Calculations on MgSe3Si in P21/c with r²SCAN+rVV10 yield a field gradient Vzz (Mg) of 1.65 ×10²¹ V/m², a field gradient's asymmetry (Mg) of 0.89, a quadrupole coupling size (Mg) of 7.92 MHz, a highest NQR line (Mg) of 2.13 MHz, a field gradient Vzz (Si) of -2.90 ×10²¹ V/m² and a field gradient's asymmetry (Si) of 0.94.
Calculations on the potassium sodium beryllium hydride K3NaBe2H8 in P-3m1 with r2SCAN yield an energy above hull of 11 meV/atom, a cohesive energy of 2.49 eV/atom and a density of 1.45 g/cm³.
With r2SCAN, we obtain for the Ca-Pd-Bi compound Ca2Pd9Bi in P4/mmm a permittivity at 633 nm (ε1) of -0.51 and a permittivity at 633 nm (ε2) of 21.
Calculations on Y5Cr2C7 in Cmmm with r2SCAN yield a formation energy of -0.4 eV per atom.